DFT results

low-density a-InGaZnO4 model with ρ = 5.53 g·cm⁻³, O atom (bonded to 2 Ga and 1 Zn; 2.37 Å from the defect) at an O vacancy holding two H (charge +2; as one H on metal and a hydroxyl; the missing O was bonded to 1 In and 2 Ga; nearest metals Ga at 1.7 Å, In at 2.2 Å, Ga at 2.5 Å, Zn at 3.0 Å and Ga at 3.5 Å) by DFT-r2SCAN (remark: not checked against measurements; a learned potential made the glass; without the cell's charged background, about 0.2 eV higher per unit of positive charge; with the core hole its sign may differ) -> initial-state O 1s binding-energy shift (relative to its element's mean in the defect-free film) 0.39 eV, initial-state O 1s binding-energy shift (relative to the same atom without the defect) 0.21 eV